DFT results

At the HSE level, Al on Zr's site next to W on Hf's site in HfZrO4 (Pc) (polar orthorhombic phase, Hf and Zr in alternate (001) planes, charge +2, spin 1/2, about C1 symmetry, nucleus: W with 7 O at 1.83 to 2.20 Å, part of the defect, 3.27 Å from the atom with the most spin) (remark: transition-metal guests' couplings missed their lab check; the PAW potential made test molecules' isotropic parts too large; the isotropic part lacks core polarization; in a test radical the isotropic part was over 25% off the all-electron value) shows a smallest-magnitude principal value of A(¹⁸³W) of -1.32 MHz, a ¹⁸³W hyperfine tensor principal value of intermediate magnitude of -1.81 MHz and a tungsten-183 hyperfine interaction tensor eigenvalue of greatest magnitude of -1.95 MHz.

At the TASK level, Si in place of C close to the boundary between the SiO2 film and the 4H-SiC(1-100) substrate (on the 4H-SiC side, 0.7 Å from interface 1, site with 4 Si nearest neighbors) (remark: one site in one model; includes a wider rearrangement of the stack; a charge may be bound only by the small cell; the same calculation in HSE06 missed its lab check) shows an effective correlation energy U_eff at charge state +1 of 0.00 eV.

According to r²SCAN, a Zn atom (neighbours O at 1.90 and 1.92 Å; H at 1.75 Å; nearest metal Zn at 2.69 Å; 1.54 Å from the defect) at an O vacancy holding one H (charge 0; as H on metal; the missing O was bonded to 1 Ga and 3 Zn; nearest metals Zn at 1.5 Å, Zn at 1.9 Å, Zn at 2.3 Å, Ga at 2.5 Å and In at 3.6 Å) in In-Ga-Zn oxide (amorphous, 1:3:6 metal atomic ratio) (remark: a learned potential made the glass; it may ionize in a larger cell; this form is never the stable one in HSE06) has a local s spin magnetization inside the PAW sphere of 0.055 electrons, a p-orbital spin population in the atom's PAW sphere of 0.059 electrons and a n_d↑ − n_d↓ in the atom's PAW sphere of 0.009 electrons.

At the LAK on r2SCAN geometries level, a Zn atom (bonded to 4 O; 2.05 Å from the defect) at an O vacancy with one H 4.0 Å away (charge -1; as H on metal; the missing O was bonded to 4 Zn; the metals nearest to the vacant site are In at 1.9 Å, Zn at 2.0 Å, Zn at 2.0 Å, Zn at 2.0 Å and In at 3.2 Å) in amorphous In-Zn mixed oxide with a molar In-to-Zn ratio of 1:5 (remark: such values missed their lab check; a learned potential made the glass; it may ionize in a larger cell; metals trap two of the electrons, and in HSE06 such forms are almost never as stable as charge +1) shows an electric quadrupole interaction constant C_Q(⁶⁷Zn) of 17.3 MHz.

At the PBEsol with a finer k-mesh on r2SCAN+rVV10 geometries level, a shorted capacitor of polar (Pca21) Hf0.5Zr0.5O2 (001) between Ti-ended TiN(111) electrodes (8 cation planes thick, ordered alloy, rock-salt TiN strained to fit the film, abrupt single-domain model, polarization counted from cubic fluorite, with Ru in place of the metal of the electrode's first plane at its top interface, at the bottom electrode) (remark: the same calculation in r2SCAN+rVV10 missed its lab check; includes any change in the interface's bonding) shows an electron barrier change ΔΦ_n upon polarization switching (away from the electrode minus toward it) of 0.67 eV.

According to transition-state theory with Eckart tunneling on ωB97M-V//ωB97X-D3(BJ), the homogeneous gas-phase protolytic reaction between Al(C2H5)2I and HI producing Al(C2H5)I2 and C2H6 (remark: this method missed its lab check on rates) has a log10 k at 100 °C (high-pressure limit, k in cm³ molecule⁻¹ s⁻¹) of -15.5, a log10 k at 200 °C (high-pressure limit, k in cm³ molecule⁻¹ s⁻¹) of -15.1, a log10 k at 300 °C (high-pressure limit, k in cm³ molecule⁻¹ s⁻¹) of -14.8 and a log10 k at 400 °C (high-pressure limit, k in cm³ molecule⁻¹ s⁻¹) of -14.6.

At the harmonic transition-state theory on RPBE//rev-vdW-DF2 level, the reaction cyclo[CCHCHCHCH]* → cyclo[CCCHCHCH]* + H* on Mo/N-terminated β-Mo2N(001) shows a log10 of the forward rate constant in s⁻¹ at 200 °C of 8.3, a log10 of the forward rate constant in s⁻¹ at 300 °C of 9.2, a log10 of the forward rate constant in s⁻¹ at 400 °C of 9.8 and a log10 k_b (s⁻¹ per site, unit coverages) at 300 °C of 7.4.

At the PBEsol on r2SCAN geometries level, solute W atoms in cubic ruthenium monosilicide (Pm-3m) (rich limits from the elemental reference phases or the onset of spontaneous vacancy formation, neglecting secondary compound phases) (remark: not checked against measurements) shows an equilibrium activation energy for diffusion by the interstitial mechanism, relative to its most stable site (Ru-rich limit) of 8.85 eV and an equilibrium activation energy for diffusion by the interstitial mechanism, relative to its most stable site (Si-rich limit) of 9.77 eV.

At the r2SCAN on HSE06 geometries level, Li_i-Ti_Hf in monoclinic hafnium oxide (P21/c) (charge -1, spin 1, about C1 symmetry, nucleus: O with 2 Hf at 2.00 to 2.02 Å and 1 Ti at 2.09 Å, 2.09 Å from the atom with the most spin) (remark: in a test radical the isotropic part was over 25% off the all-electron value) shows a Fermi contact hyperfine coupling a_iso of ¹⁷O of 0.38 MHz and an anisotropic part b of the ¹⁷O hyperfine interaction (A∥ = a_iso + 2b) of -0.73 MHz.

According to r²SCAN, P on N's site next to interstitial N in wurtzite GaN (P63mc) (charge 0, Cs symmetry) has a N–P bond length at the defect of 1.618 Å and a net integrated spin magnetization of 1 μ_B.

According to r²SCAN, Zr diffusion via vacancies in cubic purple plague (Fm-3m) (substitutional on the Al site, paired with V_Al) (remark: this method missed its lab check) has a Q at fixed vacancy concentration of 0.79 eV.

According to ωB97M-V//r2SCAN+rVV10, the reaction O-GaEt2* + O3 → O-GaEt(CH2CH2-OOOH)* (oxidant's insertion; following O-H* + GaEt3 → O-GaEt2* + C2H6; the grafted Ga is bonded to one O and one OH of the surface) on α-cristobalite SiO2(101) terminated by 4.9 non-geminal single silanol groups per nm² (surface cell area 1.63 nm²) (remark: not checked against measurements) has a reaction energy from separated reactants to product of -2.46 eV and a reaction energy at the most stable site found, from separated reactants to product of -2.70 eV.

At the r2SCAN+rVV10 level, the reaction Si-CH3 + CH3OH → Si-OCH3 + CH4 of one molecule with one Si-CH3 bond in hydrogenated amorphous silicon carbide (a-SiC:H, 42 at.% H, Si40C44H60 cell) (at a representative 1.89 Å Si–C bond, with the attacked Si coordinated by 4 C, and the leaving C by 3 H and 1 Si at 111°, 111° and 112° to that bond) (remark: the glass is a bond-switching model) shows a ZPE correction to the energy of the unreacted molecule next to the bond (relative to the free gas and bare glass) of 0.10 eV, a zero-point energy correction to the transition-state energy relative to the free gas and the empty glass of -0.05 eV and a zero-point contribution to the reaction energy (referenced to the isolated molecule and the empty glass, by-product in the gas phase) of 0.00 eV.

At the ωB97M-V/C-PCM//B3LYP-D4 level, the aqueous cleavage of the Ga-As bond of GaCl2(H2O)-AsH2 (a cluster model of GaAs) by HBr (3 further explicit waters, etchant at 1 mol/L, its parts already together, an alternative to the lowest path found, a path on which the metal first binds the new group) (remark: this method missed its lab check; the metal has fewer neighbors than in many solids, so may react far more easily than its film; the metal may hold too few waters; ωB97M-V's barriers on metals are below measured ones) shows a largest free energy barrier at 25 °C measured from the reactants or any preceding minimum of 56.3 kJ mol⁻¹.

At the r2SCAN+rVV10 level, HfO2:(Al,H) in the polar Pca2₁ phase, 3.12% cation-site Al and 1.56% anion-site H (stress-free, one SQS (Hf31AlO63H), homogeneous switching, polar layers become spacers and spacers become polar) (remark: not checked against measurements) shows a ΔE between final and initial polarization states, E_final − E_initial, with dopants kept on their original sites of 18.9 meV per formula unit and a spontaneous polarisation along c, taken as half the switched charge of 51.4 μC/cm².

According to PBEsol on r2SCAN geometries, the recoil ejection of TiCl3 from the surface of initially clean TiN(100) in which N is replaced by 3 Cl, 5.6 per square nanometre (center-of-mass impulse on TiCl3 along the outward normal, with its Ti atom 1.39 Å below the highest atom and 2 Ti-Cl bonds to the substrate, cell area 0.71 nm², T = 0 K) (remark: not checked against measurements) has a frozen-fragment dissociation energy for loss of neutral TiCl3 of 3.01 eV.